Computed values

1. interstitial Cu at the Σ5 (001) twist grain boundary in diamond-cubic Si, charge state +1, one solute atom per 1.48 nm²: r2SCAN (remark: not checked against measurements; no finite-size charge correction) segregation energy from an interstitial site in bulk Si (negative if bound) (most stable site) -0.62 eV